PBEsol run on half-Heusler RhSbTi in F-43m, #216, (110) surface, film thickness 6.4 Å finished: work function = 4.27 eV
HSE06 run on BaMoSbO6 in P312, (11-20) surface, 8.1 Å film finished: work function = 7.43 eV
HSE06 run on monoclinic As2SSc6 in C2/m, #12, (110) surface, film thickness 7.0 Å finished: work function = 3.46 eV
MS-B86bl run on orthorhombic AlRu3Sc2 in Cmmm, #65, (100) surface, film thickness 10.8 Å finished: work function = 4.18 eV
r2SCAN+SOC run on tetragonal B4Ir4La in P42/n, #86, (001) surface, film thickness 7.9 Å finished: work function = 4.27 eV
r2SCAN+rVV10 run on hexagonal CsMo3S3 in P63/m, #176, (0001) surface, film thickness 6.6 Å finished: work function = 3.99 eV
r2SCAN run on monoclinic Ag3Au2Pd2 in C2/m, #12, (110) surface, film thickness 7.3 Å finished: work function = 4.84 eV
PBEsol run on monoclinic MnPd6V2 in C2/m, #12, (100) surface, film thickness 8.1 Å (remark: doubtful) finished: work function = 4.33 eV
PBEsol run on rhombohedral AgRu in R-3m, #166, (11-20) surface, film thickness 5.4 Å finished: work function = 4.58 eV
HSE06 run on tetragonal BaGa2Ge2 in I4/mmm, #139, (100) surface, film thickness 4.5 Å finished: work function = 3.57 eV
LDA run on monoclinic Ca5LaN4 in C2/m, #12, (100) surface, film thickness 7.6 Å finished: work function = 3.17 eV
PBEsol run on tetragonal Pd2Zn5 in P4/mbm, #127, (100) surface, film thickness 4.4 Å finished: work function = 4.21 eV
r2SCAN run on tetragonal B2V2Zr in I4/mmm, #139, (100) surface, film thickness 10.2 Å finished: work function = 4.24 eV
PBEsol run on La3Ir3Ga2 in Cmcm, (110) surface, 7.8 Å film finished: work function = 2.96 eV
r2SCAN+SOC run on orthorhombic Al2Pt3ZnZr3 in Amm2, #38, (010) surface, film thickness 12.2 Å finished: work function = 3.99 eV
r2SCAN run on FeNiZn2 in P4/mmm, (110) surface, 7.4 Å film finished: work function = 4.47 eV
BLYP run on cubic CuSeTe in P213, #198, (001) surface, film thickness 12.6 Å finished: work function = 4.58 eV
r2SCAN run on orthorhombic La3Sn2Zn2 in Immm, #71, (100) surface, film thickness 8.9 Å finished: work function = 3.25 eV
TM run on TlInSe in C2/m, (100) surface, 21.6 Å film finished: work function = 3.45 eV
r2SCAN+rVV10 run on rhombohedral As3Se4 in R-3m, #166, freestanding sheet, number of layers: 1 finished: work function = 4.55 eV
HISS run on AuCuSi2Y, (100)-oriented film, approximately 10 Å thick, with Cd on the outermost Au sites finished: work function = 4.45 eV
r2SCAN run on oP10-B4Cr, (001) surface, film thickness 8.5 Å finished: work function = 4.74 eV
optB88-vdW run on Ga2OSc4, (100)-oriented film, thickness: approx. 8 Å, indexing: ordered cell finished: work function = 2.79 eV
PBEsol run on VCoAs in Pnma, (001) surface, 13.7 Å film (remark: doubtful) finished: work function = 4.28 eV